According to r2SCAN+rVV10, P4/nmm LaCuOSe(100) on I-42d AgInSe2(110) has an ideal work of separation (W_sep) of 0.621 J m-2, a shortest interatomic distance across the interface of 2.14 Å and a potential step due to the interface dipole of -1.33 eV.
According to r2SCAN+rVV10, a tetragonal BaTiO3(110)/cubic SrTiO3(110) junction, coincidence cell 2 has an ideal work of separation (W_sep) of 3.07 J m-2 and a shortest interatomic distance across the interface of 1.91 Å.
At the r2SCAN+rVV10 level, Fm-3m Pt(100) on I4/mmm Mn3Ga(001) shows an ideal work of separation (W_sep) of 6.25 J m-2, a shortest interatomic distance across the interface of 2.66 Å and a contact potential difference Φ(Pt) − Φ(Mn3Ga) of 1.59 eV.
At the r2SCAN+rVV10 level, Fm-3m Al(110) on Pbcn V2C(010), fit 4 shows an ideal work of separation (W_sep) of 4.01 J m-2, a shortest interatomic distance across the interface of 1.98 Å and a contact potential difference Φ(Al) − Φ(V2C) of 0.563 eV.